r2SCAN+rVV10 gives Nb adatom on a free-standing GaSe monolayer containing a single top-layer Se vacancy (remark: not checked against measurements; assumes that the spin changes freely; leaving the opening costs more) an activation energy for penetration of the sheet from its lowest-energy site of 3.67 eV. rev-vdW-DF2 on r2SCAN+rVV10 geometries predicts that one Sc atom on free-standing monolayer 1H-MoTe2 with two Te vacancies, one in each face and as close as they can be (remark: not checked against measurements; leaving the opening costs more; at its deepest site the atom has taken the place of one Mo, which it pushed off) has an activation energy for penetration of the sheet from its lowest-energy site of 0.98 eV. r2SCAN+rVV10 gives Ga single atom on pristine 1H-phase WSe2 monolayer, free-standing (remark: not checked against measurements) an activation energy for penetration of the sheet from its lowest-energy site of 3.52 eV. HSE06+rVV10 on r2SCAN+rVV10 geometries gives Ru single atom on free-standing 1L 1H-MoS2 with three S column vacancies about one ring (remark: not checked against measurements; assumes that the spin changes freely; leaving the opening costs more) an activation energy for penetration of the sheet from its lowest-energy site of 1.09 eV. HSE06+rVV10 on r2SCAN+rVV10 geometries predicts that Zr adatom on a free-standing GaS monolayer containing a single top-layer S vacancy (remark: not checked against measurements; may not be converged; leaving the opening costs more; a lower state that displaces an atom of the sheet isn't counted) has an activation energy for penetration of the sheet from its lowest-energy site of 1.61 eV. HSE06+rVV10 on r2SCAN+rVV10 geometries predicts that single Zr atom on freestanding monolayer 1H-MoTe2 with a V_Mo defect (remark: not checked against measurements; leaving the opening costs more) has an activation energy for penetration of the sheet from its lowest-energy site of 6.56 eV. r2SCAN+rVV10 predicts that one Nb adatom on free-standing graphene with an alternating N,O rim-substituted divacancy (4 substituted sites) (remark: not checked against measurements; leaving the opening costs more) has an activation energy for penetration of the sheet from its lowest-energy site of 2.88 eV. RPBE on r2SCAN+rVV10 geometries gives single Au atom on freestanding 1H-phase MoTe2 monolayer with two Te vacancies on opposite faces at nearest sites (remark: not checked against measurements; leaving the opening costs more; at its deepest site the atom has taken the place of one Mo, which it pushed off) an activation energy for penetration of the sheet from its lowest-energy site of 0.54 eV.